At the r²SCAN level, a (01-12)-oriented surface of Ba₄Ir₃TaO₁₂ in R-3m (terminated by Ba over O) shows a tensile surface stress averaged over directions of 0.6 N/m.
According to r²SCAN+rVV10, a (11-20)-oriented surface of ordered Mg₀.₅Hg₀.₅Se in P3m1 (terminated by MgHgSe₂ over MgHgSe₂) has a tensile surface stress averaged over directions of 0.4 N/m.
At the r²SCAN level, a (110)-oriented surface of Ti₃AlC₄ in Pm-3m (terminated by a half-occupied layer of Ti₂C₂ over TiAlC₂) shows a tensile surface stress averaged over directions of 1.3 N/m.
According to r²SCAN, a (010)-oriented surface of double perovskite La₂CoIrO₆ (terminated by 2 O over La) has a tensile surface stress averaged over directions of 1.1 N/m.
According to r²SCAN, a (101)-oriented surface of BaZn₂P₂ in I4/mmm (terminated by a half-occupied layer of Ba over Zn) has a tensile surface stress averaged over directions of 0.2 N/m.
According to r²SCAN, a (001)-oriented surface of TbCo₂Si₂ in I4/mmm (terminated by a half-occupied layer of Tb over Si) has a tensile surface stress averaged over directions of 1.0 N/m.
According to r²SCAN, a (010)-oriented surface of Sc₅SeS₅ in C2/m (terminated by Sc₅SeS₅ over Sc₅SeS₅) has a tensile surface stress averaged over directions of 1.4 N/m.
According to r²SCAN, a (001)-oriented surface of Cr₄Al₁₁ in P-1 (terminated by Cr over Al) has a tensile surface stress averaged over directions of 0.0 N/m.